Simulation summary

## a single Cu adatom on Cu(100) with Pd in a quarter of its top layer
DFT (PBEsol) results
remark: the same calculation in r2SCAN+rVV10 missed its lab check on metal adatoms; the added element's arrangement is assumed
adsorption energy from the free atom (negative if bound): -3.373 eV